Q: What does PET-OMat-S (machine-learned potential) give for the (100) surface of SiO2 (Pna21) (5.1 Å film)?
A: The surface energy is 0.68 J/m2.
As measured, SiO2 (amorphous) has a mean surface energy of 0.259 J/m² (296 K, heat of solution).

Q: What does GGA-PBEsol give for a film with its surfaces parallel to the (110) planes of Ni-Al compound NiAl (about 14 Å thick, with Fe for the outermost Al)?
A: The work function is 4.78 eV.

Task: estimate the GGA-PBEsol result for a substitutional indium impurity at the silicon site (site 1 of 5) in monoclinic SnSi5Ge5C (Pm) (1 in 10).
Answer: lattice constant a 6.728 Å, lattice constant b 3.839 Å, lattice constant c 9.609 Å, mean distance from the doped site to its 4 nearest neighbours 2.523 Å and change in volume per atom 2.424 %

Task: estimate the rVV10 result for neutral hydrogen in an interstitial position in trigonal Hf3ZrS8 (hafnium zirconium sulfide) (P-3m1) (36-atom cell) (remark: doubtful).
Answer: net spin moment of the cell 0.355 μB and largest spin moment on one atom 0.039 μB

Q: What does r2SCAN+D3(BJ) give for a two-dimensional structure of trigonal CuI (copper iodide) (P3m1) (1 layer)?
A: The mean electron effective mass is 0.37 m_e.

Task: estimate the LDA result for cubic Ta-Mn-Ir-Al compound TaMnIrAl (F-43m).
Answer: shear modulus (Hill average) 130.2 GPa, Young's modulus (Hill average) 336.4 GPa, elastic constant C11 442.4 GPa, elastic constant C12 181.9 GPa, elastic constant C44 130.2 GPa and Poisson's ratio (Hill average) 0.291

Task: estimate the LDA result for alpha-MoSi2 (I4/mmm).
Answer: density of states within about 0.4 eV of the Fermi level 0.123 states/eV per atom

Q: What does PBE+D3(BJ) give for a two-dimensional structure of hexagonal HfSe2 (hafnium selenide) (P63/mmc) (1 layer)?
A: The electron affinity is 5.47 eV.

Task: estimate the GGA-PBE result for hexagonal WMo6C7 (tungsten molybdenum carbide) (P-6m2).
Answer: density of states within about 0.4 eV of the Fermi level 0.220 states/eV per atom

Q: What does PET-OMat-S (machine-learned potential) give for a substitutional molybdenum impurity at the iron site in trigonal ScFeGe (scandium iron germanide) (P31m) (1 in 9)?
A: The substitution energy is 0.77 eV.

Task: estimate the GGA-PBEsol result for tetragonal Ag4Na4SeSTe2 (I4mm).
Answer: transverse speed of sound in a polycrystal 1.696 km/s and elastic Debye temperature 200.2 K

Task: estimate the GGA-PBE result for tetragonal AlScBiLaO6 (I-4) (remark: doubtful: it includes the strain energy of another functional's geometry).
Answer: formation energy -2.68 eV/atom

Q: What does GGA-PBEsol give for a neutral indium-site vacancy (next to 4 As) in orthorhombic GaIn3PAs3 (Pmm2) (32-atom cell, from the pure elements)?
A: The formation energy is 3.18 eV.

Q: What does LDA give for a two-dimensional structure of hexagonal VS2 (vanadium sulfide) (P63/mmc) (4 layers)?
A: The density of states within about 0.2 eV of the Fermi level is 0.973 states/eV per atom and the largest spin moment on one atom is 0.016 μB.

Q: What does GGA-PBE give for a (010)-oriented surface of monoclinic GeSiO4 (Pc) (7.1 Å film)?
A: The ionization energy is 8.00 eV.

Q: What does GGA-PBEsol give for a neutral Hf vacancy in Ti2HfCN2 (Imm2) (30-atom cell, from the pure elements)?
A: The formation energy is 5.26 eV.